Task: estimate the r²SCAN+rVV10//rev-vdW-DF2 result for the splitting of surface-bound CH$_3$OH into surface-bound CH$_2$OH and H on the molybdenum (110) surface already carrying 2.3 cyclopentadienyl ligands per square nanometer (1.75 nm² cell) (remark: the same calculation in rev-vdW-DF2 missed its lab check on clean surfaces' barriers).
Answer: activation barrier from the adsorbed reactant 0.76 eV and reverse activation barrier from the separately adsorbed products 1.41 eV

Q: What does rev-vdW-DF2 give for the elementary step Ru(CO)$_2$* + * → Ru(CO)* + CO* on Ru(10$\bar{1}$5) (remark: this method missed its lab check)?
A: The activation barrier from the adsorbed reactant is 0.05 eV.